DFT results

ZnPtPuO6 [P-31c] | r²SCAN | hole eff. mass (ab plane) 16 m_0